Computed values

We ran ωB97X-D3(BJ) on the MoOF4·(CH3)3CNH2 reactant complex preceding gas-phase protolysis to MoO((CH3)3CNH)F3 + HF (multiplicity: singlet) and found that its H-F bond distance (bond that forms during the reaction) is 2.57 Å and its Mayer bond index of the H-F bond that the reaction creates is 0.00.

When gaseous VF4 (name: vanadium tetrafluoride) is calculated with G0W0@ωB97X-D3(BJ)//ωB97X-D3(BJ) (remark: not checked against measurements; a structure keeps a stray imaginary mode), the E_B of occupied level 7 (numbered from the HOMO, degenerate levels grouped) is 37.1 eV.

We ran r2SCAN ΔSCF on Si_Hf-N_O in hafnon (HfSiO4) (charge +3, atom: N with 2 O at 1.46 Å, 1 Si at 1.85 Å and 1 Hf at 2.91 Å, part of the defect) (remark: such values missed their lab check) and found that its N 1s core-level shift with respect to N_O in the -1 charge state is 8.11 eV, its N 1s initial-state CLS vs. N_O (q = -1) is 7.64 eV and its final-state component of the N 1s CLS (vs. N_O with q = -1) is 0.47 eV.

We ran ωB97M-V/SMD//B3LYP-D4 on the aqueous cleavage of the Si-O bond of SiF3-OSi(OH)3 (a cluster model of SiO2) by HF (2 further explicit waters, etchant at 1 mol/L, associative path) (remark: this method missed its lab check; the change with temperature is unreliable) and found that its effective activation Gibbs energy at 80 °C (maximum rise above the lowest preceding minimum, reactants included) is 49.0 kJ/mol and its log10 of the per-bond transition state theory rate in s⁻¹ at 80 °C in 1 M etchant is 5.6.

We ran HSE06 on r2SCAN+rVV10 geometries on rock salt ZnO with Al on 4.17% of the cation sites and compensating vacancies on 2.08% of the cation sites (stress-free, one quasi-random Zn45Al2O48 cell) (remark: not checked against measurements) and found that its ΔE_v relative to wurtzite (anion alignment) is -0.30 eV and its conduction band minimum relative to that of the wurtzite phase, anion-aligned is 0.27 eV.

When AlCpI adsorbed on Al-terminated NiAl(100) is calculated with r2SCAN+rVV10//rev-vdW-DF2 (remark: the same calculation in rev-vdW-DF2 missed its lab check; an adsorbate's ring lies on the surface, and has nearly left its metal; some starts fell apart, so it may be short-lived), the ΔE_f [Al(s), CH4(g), HI(g), H2(g) reference] is 2.83 eV.

When the nearest metal to an H on metal at an O vacancy holding one H (charge +1) in amorphous indium zinc oxide with an atomic In:Zn ratio of 1:1 is calculated with HSE06 on r2SCAN geometries (remark: such values missed their lab check, which had only other elements; a learned potential made the glass; some sites include a lasting rearrangement of the glass), the ¹¹⁵In NMR quadrupolar coupling magnitude abs(C_Q), averaged over 7 In sites is 216 MHz, the unsigned quadrupolar coupling C_Q of the ¹¹⁵In nucleus, lowest value among 7 sites where the species is In is 156 MHz, the maximum magnitude of the ¹¹⁵In quadrupolar coupling constant C_Q over 7 In sites is 269 MHz, the spread (1 s.d.) in the absolute value of the nuclear quadrupole coupling constant C_Q of ¹¹⁵In among 7 sites where the atom is indium is 46 MHz, the mean abs(C_Q) of ¹¹⁵In over 4 sites coordinated by 4 O and 1 H is 222 MHz and the mean abs(C_Q) of ¹¹⁵In over 3 sites coordinated by 5 O and 1 H is 207 MHz.

When the reaction of the F⁻ anion with the silicon nitride model compound Si(NH2)3-NH2 to break the Si–N bond under aqueous conditions (6 additional explicit H₂O, etchant at 1 mol L⁻¹, associative reaction path) is calculated with ωB97M-V/SMD//B3LYP-D4 (remark: this method missed its lab check), the ΔE_el(separated reactants → product complex) is -94.0 kJ/mol.

We ran RPBE on rescaled r2SCAN geometries on a free-standing 1.13 nm thick (11-20) film of MoP in P-6m2 (7 atomic layers, with 5.6 Cl atoms/nm² adsorbed in an ordered layer on the top face, 300 K, current along [1-100]) (remark: not checked against measurements; functionals differ widely on its moments; the adsorbed atoms are so close that they probably repel and overlap) and found that its G_ball/W (ΔE_F = -0.2 eV) is 3.68 G₀/nm, its G_ball/W (ΔE_F = -0.1 eV) is 3.67 G₀/nm, its G_ball/W (ΔE_F = +0.1 eV) is 4.16 G₀/nm and its G_ball/W (ΔE_F = +0.2 eV) is 4.14 G₀/nm.

We ran LDA on ZrO2 (polar orthorhombic, No. 29) doped with Y and W on 6.25% and 3.12% of the cation sites respectively (σ = 0, one Zr29Y2WO64 SQS supercell, coherent polarization reversal with polar/spacer layer exchange) (remark: the same calculation in r2SCAN+rVV10 missed its lab check; real films switch at far lower fields) and found that its E_c,int from the path's maximum slope, forward direction is 9.3 MV/cm and its intrinsic coercive field from the maximum slope of the switching path, backward is 8.9 MV/cm.

When a surface Ga atom (bonded to 3 O, and to N of the adsorbate; 1.0 Å below the adsorbate-free surface's top heavy atom) beside reacted Zr(NEtMe)4 (turned into C12H33N4Zr (with H from the slab, on Ga and O)) on amorphous InGaZnO4 with a surface OH density of 6.9 nm⁻² (adsorbed at a surface density of 0.43 × 10¹⁴ per cm²) is calculated with HSE06 ΔSCF on r2SCAN+rVV10 geometries (remark: its lab check passed, but had no case like this; one small patch, and a learned potential made the glass; the surface is metastable, as it has a lower form; its calibration, in a metal, may not carry over; other products may be lower), the E_B(Ga 2p3/2) (adsorbate-free surface E_vac = 0, calibrated to one experimental line) is 1121.94 eV.

We ran r2SCAN+rVV10 on r2SCAN geometries on the recoil ejection of GeCl from the surface of initially bare Ge(100), with buckled dimers (p(2×2)), then modified (added HCl: 0.8 per nm²) (kick along the outward normal to the group GeCl as a whole, which has 3 Ge-Ge bonds to the surface and whose Ge lies 2.04 Å below the highest atom, 1.28 nm² cell at 0 K) (remark: the same calculation in r2SCAN missed its lab check on differences between elements' cohesive energies) and found that its energy to remove a neutral GeCl fragment to infinity without any relaxation is 5.07 eV.

We ran r²SCAN on a Si dangling bond (backed by three Si, a centre of the Pb family) with P in place of the Si near the interface of SiO2 on fully strained Si0.75Ge0.25(110) (a_∥ = a_Si) (Si0.75Ge0.25 side of interface 2, d = 0.8 Å) (remark: one site in one model; not checked against measurements) and found that its passivation reaction energy (negative if exothermic) exchanging atoms with black P and Si (Fermi level at mid-gap of Si0.75Ge0.25) is -1.42 eV.

When the gas-phase protolysis Ti(CH3)(NH2)Cp2 + NH3 → Ti(NH2)2Cp2 + CH4 is calculated with PBE0-D3(BJ)//ωB97X-D3(BJ) (remark: the same calculation in ωB97M-V missed its lab check on activation energies), the ΔH‡(298 K) relative to separated reactants on the singlet surface is 138.9 kJ/mol.

When the reaction HfCpNCl* → HfNCl* + (Cp)* on Hf/N-terminated HfN(100) is calculated with optB88-vdW//rev-vdW-DF2 (remark: the same calculation in rev-vdW-DF2 missed its lab check; the saddle has no imaginary mode on a rigid slab; close to its periodic image, so may depend on the cell's size; the barrier may be too low, as DFT didn't follow the whole path; DFT didn't follow the whole path), the activation energy from the adsorbed reactant is 1.35 eV.

We ran ωB97M-V/SMD//B3LYP-D4 on the intermediate species in Al–N bond rupture via HF attack on Al(OH)F(H2O)-NHAl(OH)2(H2O) (a molecular model of AlN) in aqueous medium (3 further explicit waters, etchant at 1 mol/L, a path on which the metal first binds the new group; at this point: with the bond whole and a new group other than water on the metal) and found that its Wiberg bond index of the Al–N bond to the leaving group is 0.39, its IAO net charge q(Al) of the central atom is 1.50 e and its leaving N atom charge (IAO) is -1.05 e.